Computed values

r2SCAN meta-GGA gives Ni3Cu (P4/mmm) (remark: metallic, and in good metals electrons carry most of the heat) a PBEsol Wiedemann-Franz electronic thermal conductivity κ_el at 300 K of 90 W/m-K, a Pugh's ratio B/G of 2.24, a longitudinal speed of sound of 5.93 km s⁻¹, a transverse sound velocity of 3.14 km s⁻¹, a v_m of 3.51 km s⁻¹, a Debye temperature of 474 K and a lower limit of lattice thermal conductivity of 1.4 W/m-K.
r2SCAN meta-GGA predicts that Ta4AuSiC2 (P-6m2) (remark: metallic, and in good metals electrons carry most of the heat) has an electronic contribution to the thermal conductivity at 300 K (Wiedemann–Franz law) of 18 W/m-K, a Pugh's ratio B/G of 2.24, a longitudinal speed of sound of 5.14 km s⁻¹, a transverse sound velocity of 2.72 km s⁻¹, a v_m of 3.04 km s⁻¹, a Debye temperature of 373 K and a lower limit of lattice thermal conductivity of 1.0 W/m-K.
r2SCAN meta-GGA predicts that Sc1 Y1 Zn2 (P4/mmm) (remark: metallic, and in good metals electrons carry most of the heat) has an electronic contribution to the thermal conductivity at 300 K (Wiedemann–Franz law) of 20 W/m-K, a Pugh's ratio B/G of 1.68, a longitudinal speed of sound of 4.96 km s⁻¹, a transverse sound velocity of 2.86 km s⁻¹, a v_m of 3.17 km s⁻¹, a Debye temperature of 345 K and a lower limit of lattice thermal conductivity of 0.79 W/m-K.
r2SCAN meta-GGA predicts that ZrTi2Ag (P4/mmm) (remark: metallic, and in good metals electrons carry most of the heat) has an electronic contribution to the thermal conductivity at 300 K (Wiedemann–Franz law) of 16 W/m-K, a Pugh's ratio B/G of 2.04, a longitudinal speed of sound of 4.79 km s⁻¹, a transverse sound velocity of 2.61 km s⁻¹, a v_m of 2.91 km s⁻¹, a Debye temperature of 326 K and a lower limit of lattice thermal conductivity of 0.79 W/m-K.
r2SCAN meta-GGA predicts that Ca2 In1 (Pnma) (remark: metallic, and in good metals electrons carry most of the heat) has an electronic contribution to the thermal conductivity at 300 K (Wiedemann–Franz law) of 6.6 W/m-K, a Pugh's ratio B/G of 1.67, a longitudinal speed of sound of 3.99 km s⁻¹, a transverse sound velocity of 2.30 km s⁻¹, a v_m of 2.56 km s⁻¹, a Debye temperature of 239 K and a lower limit of lattice thermal conductivity of 0.47 W/m-K.
r2SCAN meta-GGA predicts that As1 Mo1 Ni1 (P-62m) (remark: metallic, and in good metals electrons carry most of the heat) has an electronic contribution to the thermal conductivity at 300 K (Wiedemann–Franz law) of 6.8 W/m-K, a Pugh's ratio B/G of 2.73, a longitudinal speed of sound of 5.92 km s⁻¹, a transverse sound velocity of 2.94 km s⁻¹, a v_m of 3.29 km s⁻¹, a Debye temperature of 413 K and a lower limit of lattice thermal conductivity of 1.2 W/m-K.
r2SCAN meta-GGA predicts that Ti2PdPt (P4/mmm) (remark: metallic, and in good metals electrons carry most of the heat) has an electronic contribution to the thermal conductivity at 300 K (Wiedemann–Franz law) of 33 W/m-K, a Pugh's ratio B/G of 2.39, a longitudinal speed of sound of 5.22 km s⁻¹, a transverse sound velocity of 2.70 km s⁻¹, a v_m of 3.03 km s⁻¹, a Debye temperature of 362 K and a lower limit of lattice thermal conductivity of 0.96 W/m-K.
r2SCAN meta-GGA gives SrYAu2Ga2 (P-3m1) (remark: metallic, and in good metals electrons carry most of the heat) an electronic contribution to the thermal conductivity at 300 K (Wiedemann–Franz law) of 25 W/m-K, a Pugh's ratio B/G of 1.89, a longitudinal speed of sound of 3.69 km s⁻¹, a transverse sound velocity of 2.06 km s⁻¹, a v_m of 2.29 km s⁻¹, a Debye temperature of 240 K and a lower limit of lattice thermal conductivity of 0.54 W/m-K.
r2SCAN meta-GGA predicts that Ba4 Pd1 Zn3 (Pmm2) (remark: metallic, and in good metals electrons carry most of the heat) has an electronic contribution to the thermal conductivity at 300 K (Wiedemann–Franz law) of 5.7 W/m-K, a Pugh's ratio B/G of 2.93, a longitudinal speed of sound of 2.37 km s⁻¹, a transverse sound velocity of 1.15 km s⁻¹, a v_m of 1.29 km s⁻¹, a Debye temperature of 118 K and a lower limit of lattice thermal conductivity of 0.24 W/m-K.
r2SCAN meta-GGA gives Ca1 Ge1 Ni1 Si2 (I4mm) (remark: metallic, and in good metals electrons carry most of the heat) an electronic contribution to the thermal conductivity at 300 K (Wiedemann–Franz law) of 31 W/m-K, a Pugh's ratio B/G of 1.87, a longitudinal speed of sound of 6.07 km s⁻¹, a transverse sound velocity of 3.39 km s⁻¹, a v_m of 3.77 km s⁻¹, a Debye temperature of 440 K and a lower limit of lattice thermal conductivity of 1.1 W/m-K.
r2SCAN meta-GGA gives Au1 Ba3 Ca1 (Pm-3m) (remark: metallic, and in good metals electrons carry most of the heat) an electronic contribution to the thermal conductivity at 300 K (Wiedemann–Franz law) of 17 W/m-K, a Pugh's ratio B/G of 1.93, a longitudinal speed of sound of 2.66 km s⁻¹, a transverse sound velocity of 1.47 km s⁻¹, a v_m of 1.64 km s⁻¹, a Debye temperature of 129 K and a lower limit of lattice thermal conductivity of 0.22 W/m-K.
r2SCAN meta-GGA predicts that P2 Ru2 Sr1 (I4/mmm) (remark: metallic, and in good metals electrons carry most of the heat) has an electronic contribution to the thermal conductivity at 300 K (Wiedemann–Franz law) of 32 W/m-K, a Pugh's ratio B/G of 1.80, a longitudinal speed of sound of 5.15 km s⁻¹, a transverse sound velocity of 2.91 km s⁻¹, a v_m of 3.23 km s⁻¹, a Debye temperature of 364 K and a lower limit of lattice thermal conductivity of 0.87 W/m-K.
r2SCAN meta-GGA gives ordered Ga0.375Al0.625 (Cmmm) (remark: metallic, and in good metals electrons carry most of the heat) an electronic contribution to the thermal conductivity at 300 K (Wiedemann–Franz law) of 140 W/m-K, a Pugh's ratio B/G of 4.88, a longitudinal speed of sound of 4.78 km s⁻¹, a transverse sound velocity of 1.92 km s⁻¹, a v_m of 2.17 km s⁻¹, a Debye temperature of 255 K and a lower limit of lattice thermal conductivity of 0.74 W/m-K.
r2SCAN meta-GGA gives Hf1 Nb1 Pd1 (P4/nmm) (remark: metallic, and in good metals electrons carry most of the heat) an electronic contribution to the thermal conductivity at 300 K (Wiedemann–Franz law) of 29 W/m-K, a Pugh's ratio B/G of 2.88, a longitudinal speed of sound of 4.42 km s⁻¹, a transverse sound velocity of 2.15 km s⁻¹, a v_m of 2.42 km s⁻¹, a Debye temperature of 274 K and a lower limit of lattice thermal conductivity of 0.70 W/m-K.
r2SCAN meta-GGA predicts that Ag1 La4 Pd3 (Pmm2) (remark: metallic, and in good metals electrons carry most of the heat) has an electronic contribution to the thermal conductivity at 300 K (Wiedemann–Franz law) of 20 W/m-K, a Pugh's ratio B/G of 4.30, a longitudinal speed of sound of 3.31 km s⁻¹, a transverse sound velocity of 1.39 km s⁻¹, a v_m of 1.58 km s⁻¹, a Debye temperature of 158 K and a lower limit of lattice thermal conductivity of 0.38 W/m-K.
r2SCAN meta-GGA gives Al2 Au1 Ga1 La1 (Imm2) (remark: metallic, and in good metals electrons carry most of the heat) an electronic contribution to the thermal conductivity at 300 K (Wiedemann–Franz law) of 42 W/m-K, a Pugh's ratio B/G of 1.89, a longitudinal speed of sound of 4.58 km s⁻¹, a transverse sound velocity of 2.55 km s⁻¹, a v_m of 2.84 km s⁻¹, a Debye temperature of 308 K and a lower limit of lattice thermal conductivity of 0.71 W/m-K.